Calculated properties

According to HSE06 hybrid DFT, trigonal barium zincate in P3121 (-1.2% axial strain in the [0001] direction) has a computed smallest direct gap of 4.009 eV.